compound  system  method  remark  result
gas-phase reaction MoOCl4 + Si(OH)(OSiH3)3 → MoO(OH)Cl3 + SiCl(OSiH3)3  second reactant: a molecular model of a lone silanol; surface modeled: silica  PBE0-D3(BJ)//ωB97X-D3(BJ)  not checked against measurements  reaction enthalpy at 298 K 16.3 kJ/mol
4H-SiC  Al_Si, Wyckoff 2b site, 4-fold coordinated by C, mean neighbour distance 1.89 Å  DD-RSH-CAM  this charge state isn't settled  distance from the Al atom to its nearest neighbour, C (charge 0) 1.96 Å; displacement of the Al atom from the lattice site (charge 0) 0.02 Å
amorphous oxide with a metal composition of In:Ga:Zn = 1:1:4  O atom (bonded to 1 In, 1 Ga and 1 Zn at 1.84 to 2.13 Å), non-defective cell, melt-quench realization 4  r²SCAN with semicore states  such values missed their lab check; a learned potential made the glass  quadrupole coupling C_Q of ¹⁷O 5.22 MHz
Si impurity at the Sigma 3 (112) symmetric tilt boundary about [1-10] in bcc Mo  A = 0.73 nm² per solute  PBEsol  only its sign in r2SCAN was checked against measurements  Rice-Wang change in the work of separation per solute atom (negative if embrittling) (solute left where the cleavage finds it) -1.13 eV
melt-quenched amorphous InGaZnO4 (quench rate 3 K/ps)  O atom (bonded to 1 In, 2 Ga and 1 Zn; 3.78 Å from the defect) at an O vacancy holding two H (charge +2; as one H on metal and a hydroxyl; the missing O was bonded to 3 Ga; nearest metals Ga at 1.6 Å, Ga at 2.1 Å, Ga at 2.7 Å, Ga at 2.9 Å and In at 3.4 Å)  LAK on r²SCAN geometries  such values missed their lab check; a learned potential made the glass; includes a lasting rearrangement of the glass  quadrupole coupling C_Q of ¹⁷O -2.86 MHz
Ni(CH2CHCH2)2(ads) → Ni(CH2CHCH2)(ads) + CH2CHCH2(ads) on mixed-terminated (Al/Ni) NiAl(110)  -  rev-vdW-DF2  this method puts whole depositions too far uphill  reaction energy (each species adsorbed separately) -0.45 eV
unimolecular decomposition of FeBr(CO)4(g) to Fe(CO)4(g) and Br(g)  -  ωB97M-V//ωB97X-D3(BJ)  not checked against measurements; a ground state's spin is unsure  bond dissociation energy at 0 K 2.69 eV
polar Pca2₁ Hf0.5Zr0.5O2 containing Cd on 6.25% of cation sites together with compensating O-site vacancies on 3.12% of O sites  zero stress, one Hf15Zr15Cd2O62 special quasirandom structure (SQS)  r²SCAN+rVV10  -  effective coordination number of Cd 5.5; mean bond length of Cd 2.277 Å; effective coordination number of Hf 6.6; mean bond length of Hf 2.125 Å; effective coordination number of Zr 6.5; mean bond length of Zr 2.140 Å